DFT results

At the r2SCAN+rVV10 level, Rh2SnAs in Pmn21 shows an E<sub>f</sub> of -0.55 eV per atom. According to DFT-r2SCAN, orthorhombic ZnBaOS in Cmcm, orthorhombic has an E<sub>f</sub> of -2.03 eV per atom. According to vdW-DF3-opt2, trigonal Li<sub>2</sub>NH<sub>3</sub>Te in P3m1, trigonal has an E<sub>f</sub> of -0.62 eV per atom. According to DFT-r2SCAN, rhombohedral AlNi<sub>6</sub>Mo<sub>4</sub>Si in R-3m, rhombohedral has an E<sub>f</sub> of -0.29 eV per atom. According to r2SCAN+rVV10, SrIr3GaAl2 in P4/nmm has an E<sub>f</sub> of -0.82 eV per atom. According to DFT-r2SCAN, rhombohedral WGa<sub>2</sub>N<sub>4</sub> in R-3, rhombohedral (non-spin-polarized) has an E<sub>f</sub> of -0.47 eV per atom. According to r2SCAN+rVV10, tetragonal AgSrSF in P4/nmm, tetragonal has an E<sub>f</sub> of -2.30 eV per atom. At the DFT-r2SCAN level, tetragonal ZrScN<sub>2</sub> in P4/nmm, tetragonal shows an E<sub>f</sub> of -2.10 eV per atom. At the r2SCAN0 level, monoclinic PtMg<sub>16</sub>Ca<sub>7</sub>F<sub>48</sub> in Cm, monoclinic shows an E<sub>f</sub> of -3.88 eV per atom. At the DFT-r2SCAN level, hexagonal Au<sub>8</sub>Pt<sub>7</sub>Ba<sub>3</sub> in P-62m, hexagonal shows an E<sub>f</sub> of -0.55 eV per atom. According to r2SCAN+rVV10, tetragonal BiTiZr in I4/mmm, tetragonal has an E<sub>f</sub> of -0.39 eV per atom. According to DFT-r2SCAN, monoclinic ZrK<sub>2</sub>O<sub>3</sub> in C2/m, monoclinic has an E<sub>f</sub> of -2.69 eV per atom.